Simulation summary

Compound  Functional  Remark  Result
a-SiN$_{1.222}$ (2.654 g/cm3)  r2SCAN with HSE06's shift  a learned potential made the glass; this method failed a lab check: refractive index  optical constant n at 633 nm 2.150
a-Si$_{23.8}$Al$_{11.5}$Y$_{3.1}$O$_{46.3}$N$_{15.4}$  DFT (r2SCAN)  a learned potential made the glass  static dielectric constant ε$_0$ 7.40
a-Si-Al-Y-O (cation ratio Si:Al:Y = 50:35:15)  DFT (r2SCAN)  a learned potential made the glass  static dielectric constant ε$_0$ 6.90
amorphous Al40.5Si37.5Ta12Y10 oxynitride with 20% N  hybrid DFT (HSE06)  a learned potential made the glass  computed band gap including tail states 4.29 eV